According to mBEEF, the hafnium zirconium tungsten nitride Hf2ZrWN4 (P3m1) has an atomic volume of 11.1 Å³ per atom.

At the HSE03+SOC level, NaSrCaInBr6 (R3) shows a C33 of 25.15 GPa, a C44 of 8.76 GPa, an isotropic Poisson ratio (VRH) of 0.346, a polycrystalline longitudinal elastic wave velocity vl of 2.860 km s⁻¹, a vt (polycrystal) of 1.387 km s⁻¹ and a Debye temperature from elastic wave velocities of 140.9 K.

At the r²SCAN+SOC level, the lanthanum gold magnesium antimonide LaAuMgSb2 (P3m1) shows an enthalpy of formation of -0.85 eV atom⁻¹.

At the DFT-PBEsol level, the Mg-Ir-Ag-Al compound MgIrAgAl (F-43m) (in the unit cell of MgIrRhAl) (remark: without LO-TO splitting) shows an ω_max(Γ) of 358 cm^-1.

At the GLLB-SC level, the magnesium sulfide MgS (P4/nmm) shows a computed energy gap of 5.42 eV.

At the BLYP level, the lead hafnium oxide PbHfO3 (R3m) shows an enthalpy of formation of -2.80 eV atom⁻¹.

At the PET-OMat-S (machine-learned potential) level, ordered Ta1.25Nb0.75Pt (I4mm) shows a G_VRH of 60.94 GPa, a Hill Young's modulus EH of 166.0 GPa, a highest Γ-point phonon frequency of the simulation cell of 221.7 cm^-1, a ΔE_mix vs. P4/nmm Nb2Pt and P4/nmm Ta2Pt of -17.73 meV/atom, an isotropic Poisson ratio (VRH) of 0.362 and a polycrystalline longitudinal elastic wave velocity vl of 4.258 km s⁻¹.

According to DFT-HSE06, the yttrium scandium aluminum nitride YScAl2N4 (C2/m) ((010)-plane biaxial strain: -1.2%) has a computed Eg (direct) of 2.812 eV.

At the LDA (VWN)+SOC level, ordered Mg0.5Zn0.5Y (Fm-3m) shows a density of electronic states g(E) within roughly 0.2 eV on either side of the Fermi level of 1.115 states/eV per atom and an average Fermi velocity of 2.461 10⁵ m/s.

According to MACE-MPA-0+D3(BJ) (machine-learned potential), SrCdOTe (Cmc21) has an atomic volume of 25.5 Å³ per atom.

At the DFT-PBEsol level, ordered Mg0.25Cd0.25Zn0.5Te0.25S0.75 (Cm) shows an effective mass of electrons of 0.15 m_0.

According to DFT-HSE06, MnCoPtNi (P-1) has a magnetic moment per atom of 1.88 μB/atom.

At the DFT-HSE06 level, the aluminum antimonide AlSb ((110)-plane biaxial strain: +1.6%) shows a computed energy gap of 1.64 eV. Measurements on unstrained AlSb (zincblende, F-43m) find a band gap of 1.58 eV (300 K).

At the PBEsol+DMFT level, Ta2PdSb3 (P-4m2) shows a max. long-lived d moment (PM state) of 0.018 Bohr magnetons, a highest instantaneous on-site magnetic moment of the d electrons of 0.767 Bohr magnetons and a quasiparticle mass renormalisation of 1.006.

At the DFT-r2SCAN level, Mo4AlC2As (P-6m2) shows a density of electronic states g(E) within roughly 0.2 eV on either side of the Fermi level of 0.643 states/eV per atom.

According to optB86b-vdW, ordered Zr0.5Ti0.5N (P-6) has an atomic volume of 11.8 Å³ per atom.